DFT results

| Crystal | System | Method | Remark | Result |
|---|---|---|---|---|
| hydroxylated α-cristobalite SiO2(101) (single silanols, 4.9 OH/nm²) | band of the Si-O stretch of O bonded to Hf and Si (mixed with the Hf-O stretch of O bonded to Hf and Si; one mode per cell) at the reacting site after the step O-HfBr3* + H2O → O-HfBr2(OH)* + HBr (earlier: HfBr4 binds at O-H and loses Br as HBr), cell area 1.6 nm² | GGA-PBEsol | the product may have lower forms | average interatomic distance in the bonds that stretch 1.619 Å |
| β-Si3N4(0001) surface terminated with 6.0 OH and 6.0 NH per nm² | band of the Si-O stretch of OH bonded to Si (3 modes per cell) at the reacting site before the step O-H* + HfCl4 → O-HfCl3* + HCl, cell area 1.5 nm² | r²SCAN+rVV10 | - | average interatomic distance in the bonds that stretch 1.632 Å; Cartesian interatomic force constant along the bond 26.1 eV/Å²; participation of the named motion in the band 73 % |
| (-111) facet of monoclinic HfO2 hydroxylated to 2.3 terminal and 2.3 bridging OH sites per nm² | band of the Mo-O stretch of O bonded to Mo (the lower in wavenumber of 2 such; one mode per cell) at the reacting site after the step O-H* + MoOCl4 → O-MoOCl3* + HCl, cell area 1.3 nm² | rev-vdW-DF2 | other bonds also changed, which the equation doesn't show; the product may have lower forms | average interatomic distance in the bonds that stretch 1.724 Å |
| bare Ru(0001) | band of the C-H stretch of CH3 bonded to N (the highest in wavenumber of 7 such; 2 modes per cell) at the reacting site after the step Ta(NMe2)5 → Ta(NMe2)4* + NMe2*, 1.0 nm² cell | rev-vdW-DF2 | the product may have lower forms | average interatomic distance in the bonds that stretch 1.092 Å |
| amorphous InGaZnO4 with 6.9 OH/nm² | band of the Si-N stretch of NH bonded to C and Si (mixed with the rock of SiH2 bonded to N and O; one mode per cell) at the reacting site before the step O-H* + O-SiH2(NHtBu)* → (O)2SiH2* + tBuNH2 (earlier: SiH2(NHtBu)2 binds at O-H and loses NHtBu as tBuNH2), cell area 1.2 nm² | rev-vdW-DF2 | one small patch, and a learned potential made the glass | average interatomic distance in the bonds that stretch 1.758 Å |
| otherwise hydrogen-terminated Si(111) surface | band of the Si-H stretch of SiH3 bonded to Si (one mode per cell) at the reacting site after the step Si2H6(g) → Si2H5* + H* (at two neighbouring top atoms (bare Si and bare Si)), cell area 1.2 nm² | GGA-PBEsol | the product may have lower forms | average interatomic distance in the bonds that stretch 1.499 Å |
| Ir(111) (clean) | band of the antisymmetric C-H stretch of CH2 bonded to C and Zn (mixed with the antisymmetric C-H stretch of CH3 bonded to C; one mode per cell) at the reacting site before the step ZnEt* → Zn* + Et* (earlier: ZnEt2 dissociates at its bond to Et), cell area 1.0 nm² | GGA-PBEsol | - | average interatomic distance in the bonds that stretch 1.105 Å |